Simulation summary

Within rev-vdW-DF2, AlHI<sub>2</sub>(ads) → AlI<sub>2</sub>(ads) + H(ads) on Al-terminated θ-phase CuAl<sub>2</sub>(001) is found to have a r(Al···H) of the scissile bond in the transition structure of 2.24 Å, a ν<sub>imag</sub> of the transition state (magnitude, slab frozen) of 127 cm⁻¹, a transition-state net Bader charge of the adsorbate of -1.09 e and a change in forward activation energy on including zero-point energy of -0.06 eV.

Within DFT-r2SCAN, polar orthorhombic (Pca21) HfO2 with Y on 6.25% of the cation sites and compensating vacancies on 1.56% of the O sites ((111) film at +1% biaxial strain, one quasi-random Hf30Y2O63 cell) (remark: not checked against measurements) is found to have an average clamped static dielectric constant of 23.0, a κ along the surface normal of the film (static, fixed strain) of 21.8, a mean electronic dielectric constant of 4.63, a clamped static relative permittivity along a (long axis) of 19.8, an ε<sub>b</sub> at fixed strain (static) of 24.6 and a static dielectric constant along the polar c axis at fixed strain of 24.6.

Within HSE06 (partly with r2SCAN force constants) + T-matrix and Boltzmann transport, Ge on Mg's site in MgO (Fm-3m) (charge +2, no free-carrier scattering) (remark: the same calculation in r2SCAN missed its lab check on dopants that give free carriers; the defect's scattering is probably a little low) is found to have a defect concentration at which κ<sub>latt</sub>(300 K) is 10% below its defect-free value of 3.7e+19 per cm³ and a defect concentration at which κ<sub>latt</sub>(300 K) is 50% below its defect-free value of 5.6e+20 per cm³.

Within transition-state theory on rev-vdW-DF2//r2SCAN+rVV10, the reaction SiH2CH3* → SiH(CH3)* + H* (decomposition of an adsorbed fragment; the group's H moves to a surface Si atom that is three or more bonds from its site, and its Si atom bonds to a surface Ge atom that is two bonds from its site) at the two atoms of one dimer (Si-SiH2CH3 and Si-H) on otherwise uncovered Si<sub>0.5</sub>Ge<sub>0.5</sub>(001)-2×1, commensurate with the silicon lattice at −2.0% strain (2.36 nm² surface cell) (remark: r2SCAN+rVV10 missed its lab check on barriers; a spin crossing wasn't calculated; a state with two lone dangling bonds may have a lower, spin-polarized form; a structure isn't fully relaxed; one random arrangement of the alloy) is found to have a log10 of the rate constant in s⁻¹ from the start of the path at 400 °C of 4.9, a log10 of the rate constant in s⁻¹ from the start of the path at 600 °C of 6.7, a log10 of the rate constant in s⁻¹ from the start of the path at 800 °C of 7.9 and a log10 of the rate constant in s⁻¹ from the start of the path at 1000 °C of 8.7.